formula  symmetry  theory  modulus of rigidity [GPa]  Young's modulus E [GPa]
Rh7Sm2  R-3m  DFT-PBE  64  171